α-quartz silicon(IV) oxide (space group P3_221), zirconium at the silicon position complexed with a potassium interstitial by HSE06 (remark: the host may rearrange around Zr_Si–K_i(-1); Zr_Si–K_i(-1) may not be converged) → metastable trap level Et − Ev (0/-) 6.41 eV, metastable trap depth Ec − Et (0/-) 1.37 eV